Calculated properties

Q: What does PW6B95-D3(BJ)//ωB97X-D3(BJ) give for the gas-phase ligand exchange PtH(CH3)(cod) + BH3 → PtH2(cod) + BH2CH3 (cod: 1,5-cyclooctadiene) (remark: not checked against measurements)?
A: The reaction enthalpy at 298 K is -57.4 kJ/mol.

Task: estimate the PBEsol ΔSCF on r2SCAN+rVV10 geometries result for a Mo atom (bonded to O and 4 Cl, and to Si and Co of the surface) of intact adsorbed MoOCl4 on (111)-oriented CoSi₂ with a bare surface ending in the atomic planes Si, Co, Si (surface coverage 0.91 nm⁻²) (remark: not checked against measurements; partly dissociated, with a bond stretched by over 18%; at best metastable, as a reacted form is lower; about the mean of a spin-split line; less sure for a transition metal in a compound).
Answer: core-level Mo 3d5/2 binding-energy shift (relative to Mo bonded to O and 4 Cl in gaseous MoOCl4, after adding the adsorbate-free surface's work function) -5.93 eV

Q: What does rev-vdW-DF2//r2SCAN+rVV10 give for the NF₃/InP(110) adsorption system with a bare substrate (molecular adsorption, coverage 0.68 nm⁻²) (remark: the same calculation in r2SCAN+rVV10 missed its lab check; at best metastable, as a reacted form is lower in r2SCAN+rVV10)?
A: The adsorption energy (negative if bound) is -0.16 eV.

Task: estimate the r2SCAN with semicore states result for an O atom (bonded to 2 Ga and 1 Zn at 1.83 to 1.99 Å) (the lower in coupling of 2 such) in non-crystalline In–Ga–Zn oxide with [In]:[Ga]:[Zn] = 1:4:1 (defect-free quenched configuration #7) (remark: such values missed their lab check; a learned potential made the glass).
Answer: quadrupole coupling C_Q of ¹⁷O 5.23 MHz

Task: estimate the r2SCAN+rVV10 result for the 12-cation-layer unsupported (110) slab of anatase TiO₂ (space group I41/amd) (each surface carrying 1 added HF per 25 Å²) (remark: not checked against measurements).
Answer: surface energy (mean of both faces, relative to the crystal and free HF at 0 K) 0.2 J/m2 and energy change from the bare film (per HF taken up, negative if favorable) -2.077 eV

Q: What does r2SCAN with semicore states give for an O atom (bonded to 2 Ga and 1 Zn at 1.85 to 1.95 Å) (the lower in coupling of 2 such) in a-GaZnO (Ga:Zn = 1:1) (defect-free quenched configuration #8) (remark: such values missed their lab check; a learned potential made the glass)?
A: The quadrupole coupling C_Q of ¹⁷O is 4.92 MHz.

Task: estimate the ωB97X-D3(BJ) result for the transition state of the gas-phase protolysis Ga(C2H5)2F + HF → Ga(C2H5)F2 + C2H6 (singlet path).
Answer: Ga-C distance (breaking bond) 2.12 Å, Ga-C Mayer bond order (breaking bond) 0.65, H-F distance (breaking bond) 1.14 Å, H-F Mayer bond order (breaking bond) 0.47, Ga-F distance (forming bond) 2.04 Å and Ga-F Mayer bond order (forming bond) 0.42

Task: estimate the harmonic transition-state theory on rev-vdW-DF2 result for the elementary step RuCl₂(CO)₃* → RuCl₂(CO)₂* + CO* on Ru(0001) at an Cl precoverage of 3.9 nm⁻² (lateral cell area: 1.02 nm²) (remark: this method missed its lab check on clean surfaces' barriers; the saddle has no imaginary mode on a rigid slab; the layer rearranges into a higher form than its reference, and a lower one may exist; any barrier to entering the layer is left out; may be too fast, as any rise to the separated fragments isn't counted).
Answer: log10 of the reaction probability per collision from the gas (300 °C, if the layer doesn't block it) 0.0

Task: estimate the DD-RSH-CAM result for La on Ti's site in tetragonal BaTiO3 (P4mm) (remark: the perfect host is probably unstable at 0 K; this method missed its lab check).
Answer: highest stable charge 1 e

Task: estimate the r2SCAN+rVV10 result for O diffusion in bulk Mo (remark: the same calculation in r2SCAN missed its lab check; the path in the bulk is nearly flat, and its top is unsure).
Answer: activation energy including any defect formation 0.01 eV

Q: What does rev-vdW-DF2 give for Rh(acac)(CO)2 adsorbed on Rh(211) precovered with 7.3 CO per nm² (1.78 nm² cell, acac: acetylacetonate)?
A: The longest Rh-C bond length within the adsorbate is 2.06 Å.

Task: estimate the r2SCAN+rVV10 result for the band of the bend of SiH bonded to Ge and two Si (2 modes per cell) beside the reacting site before the step BH3(g) → BH2* + H* (at two bonded surface atoms (bare Ge and bare Ge)) on Si(110) slab with H atoms on the remaining surface sites (A_cell = 1.3 nm²) (remark: not checked against measurements).
Answer: infrared intensity (per cell, field normal to the surface) 1.3 km/mol

Q: What does harmonic transition-state theory on RPBE//rev-vdW-DF2 give for MoCl₄* → MoCl₃* + Cl* on H-precovered, Si-terminated Mo₃Si(110) (14.8 H/nm²) (lateral cell area: 1.35 nm²) (remark: an adsorbed state may be short-lived; the saddle has no imaginary mode on a rigid slab; the layer rearranges into a higher form than its reference, and a lower one may exist; may be too fast, as any rise to the separated fragments isn't counted)?
A: The log10 of the forward rate constant in s⁻¹ (200 °C) is 7.8, the log10 of the forward rate constant in s⁻¹ (300 °C) is 8.7 and the log10 of the forward rate constant in s⁻¹ (400 °C) is 9.3.

Task: estimate the r²SCAN result for InN (P6₃mc, #186) (wurtzite-type, stretched along [2-1-10] with transverse and shear stresses relaxed to zero).
Answer: distance between the In-N neighbours that the load stretches most (at 0% tensile strain) 2.161 Å, distance between the In-N neighbours that the load stretches most (at 1% tensile strain) 2.165 Å, distance between the In-N neighbours that the load stretches most (at 2.5% tensile strain) 2.172 Å, distance between the In-N neighbours that the load stretches most (at 5% tensile strain) 2.184 Å, distance between the In-N neighbours that the load stretches most (at 7.5% tensile strain) 2.198 Å and distance between the In-N neighbours that the load stretches most (at 10% tensile strain) 2.213 Å

Task: estimate the LDA result for an anatase cell of 16 TiO₂ units with scandium replacing 1 of the titanium atoms and 1 Li in the interstices (energetically preferred among the configurations studied, free of stress, space group No. 25 (Pmm2), a ≤ b (ideal anatase host axes)) (remark: not checked against measurements; the cell is polar, so this may be a frozen ferroelectric's response; includes local shifts around the defects).
Answer: ionic polarization from formal charges 1.1 μC/cm²

Task: estimate the HSE result for a Nᵢ-Ga_{Al} pair in wurtzite AlN (charge +2, spin 1/2, about C1 symmetry, nucleus: Al with 4 N at 1.83 to 1.95 Å, 2.79 Å from the atom with the most spin) (remark: the isotropic part lacks core polarization).
Answer: principal ²⁷Al hyperfine value (smallest in size) 36.4 MHz, principal ²⁷Al hyperfine value (middle in size) 36.5 MHz and principal ²⁷Al hyperfine value (largest in size) 62.4 MHz

Q: What does r2SCAN on r2SCAN+rVV10 geometries give for the reaction Ca-O + NH3 → Ca-NH2 + H-O of one molecule with one Ca-O bond in amorphous CaMgSi2O6 (at one 2.36 Å bond picked as typical, with the attacked Ca bonded to 6 O, and the leaving O to 1 Si, 1 Mg and 1 Ca at angles of 104° and 129° to the bond) (remark: not checked against measurements; a learned potential made the glass; other bonds change too; the search is unsure in glasses with a metal)?
A: The energy of the molecule beside the bond before it reacts (relative to the free gas and the empty glass) is -0.20 eV.

Task: estimate the optB86b-vdW on r2SCAN geometries result for Mo_{Au} in Au (Fm-3m, #225) (remark: not checked against measurements).
Answer: solution energy (against bulk Mo) 1.32 eV

Task: estimate the r²SCAN result for an O atom (bonded to 1 Ga and 3 Zn; 2.98 Å from the defect) at interstitial H (charge +1; as a hydroxyl; nearest metals Zn at 2.3 Å, Zn at 2.3 Å, Zn at 2.5 Å, Zn at 2.6 Å and Zn at 2.6 Å) in a-GaZnO (Ga:Zn = 1:5) (remark: not checked against measurements; a learned potential made the glass; without the cell's charged background, about 0.2 eV higher per unit of positive charge; with the core hole its sign may differ).
Answer: initial-state O 1s binding-energy shift (relative to its element's mean in the defect-free film) 0.68 eV and initial-state O 1s binding-energy shift (relative to the same atom without the defect) 0.04 eV

Q: What does r2SCAN+rVV10 give for the reaction Si-O + CH3OH → Si-OCH3 + H-O of one molecule with one Si-O bond in borophosphosilicate glass with three B and two P to 14 Si (modelled as Si28B6P4O75) (at one 1.62 Å bond picked as typical, with the attacked Si bonded to 4 O, and the leaving O to 2 Si at an angle of 143° to the bond, at the transition state) (remark: the glass is a bond-switching model)?
A: The Bader charge of the attacked Si is 3.26 e, the Bader charge of the leaving O is -1.53 e, the Bader charge of the molecule's O is -1.34 e and the Bader charge of the transferred H is 0.65 e.

Q: What does r²SCAN give for a (210)-oriented surface of NiAl (Pm-3m, #221) (topmost Ni atom on the Ni-terminated side of a relaxed 15.4 Å thick (1×1) slab, other side Al-terminated, cleaved between planes 0.64 Å apart) (remark: r2SCAN probably overstates the clean faces' magnetism)?
A: The outward displacement from the bulk site is -0.16 Å, the lateral displacement from the bulk site is 0.02 Å, the Bader charge is -1.27 e and the shortest Ni-Al distance is 2.353 Å.

Task: estimate the r2SCAN with half a core hole result for an O atom (neighbours Zn at 1.94 Å (which has 4 O), Zn at 2.00 Å (4 O), Zn at 2.09 Å (5 O), In at 2.17 Å (5 O)) in a-InZnO (In:Zn = 1:5) (defect-free quenched configuration #2, spectral broadening 1 eV, measured ZnO peak used as the energy calibration standard) (remark: such values missed their lab check; a learned potential made the glass).
Answer: onset of the O K-edge absorption (where the cross-section reaches 0.25 Mb) 531.29 eV, centroid of the O K-edge absorption (over 528 to 548 eV) 538.87 eV, peak energy of the O K-edge absorption (1st of 3 peaks) 533.9 eV, peak energy of the O K-edge absorption (2nd of 3 peaks) 537.0 eV and peak energy of the O K-edge absorption (3rd of 3 peaks) 541.0 eV

Task: estimate the optB86b-vdW on r2SCAN geometries result for Si migration by the vacancy mechanism in Mo3Al (Pm-3n) (starting from Si on Mo's site and a vacancy of Mo, whose lowest pair has Si moved to Al's site) (remark: not checked against measurements; an upper bound; activation energies built on it missed their lab check).
Answer: migration barrier (in all three dimensions) 2.81 eV and top of the highest hop in which the guest moves (above the lowest guest-vacancy pair) 2.06 eV

Q: What does r2SCAN+rVV10 give for the reaction HF(g) → HF(surface, split or whole) on rearranged form of fluorinated α-Al2O3(1-102), with terminal F and bridging F, after adsorbing 6.6 HF per nm² (A = 1.22 nm² per surface cell) (remark: not checked against measurements; a rebuilt layer, which a real surface needn't reach)?
A: The mean reaction energy (from zero up to this coverage) is -1.33 eV and the mean reaction energy (from 4.9 per nm² up to this coverage) is -0.84 eV.